DFT results

At the HSE06 on r²SCAN+rVV10 geometries level, polar orthorhombic (Pca21) Hf0.5Zr0.5O2 with Zn on 3.12% of the cation sites and compensating vacancies on 1.56% of the O sites ((111) film at -2% biaxial strain, one quasi-random Zr16Hf15ZnO63 cell, uniform polarization reversal with oxygen crossing the cation planes, through Pbcm) shows a computed band gap (at the transition state) of 4.96 eV.
At the HSE06 on r²SCAN+rVV10 geometries level, anatase-type TiO2 with Ti-site co-doping by 1 In and 1 P per 16 formula units (lowest arrangement found, stress-free, space group Pm) (remark: not checked against measurements) shows a computed band gap of 3.66 eV.
According to HSE06 on r²SCAN+rVV10 geometries, tetragonal (P42/nmc) HfO2 with Er on 6.25% of the cation sites and compensating vacancies on 1.56% of the O sites (clamped to the polar phase's (111) plane at -2% biaxial strain, in its own lowest orientation, one quasi-random Hf30Er2O63 cell) (remark: not checked against measurements; the tetragonal cell is distorted, and is tetragonal only on average; 4f levels left out) has a computed band gap (counting any defect levels) of 5.97 eV.
At the LDA level, zinc blende AlN with Sr on 12.5% of the cation sites and Si on 12.5% of the cation sites (stress-free, one quasi-random Al36Sr6Si6N48 cell) (remark: the same calculation in HSE06 missed its lab check) shows a computed band gap (counting any defect levels) of 1.93 eV.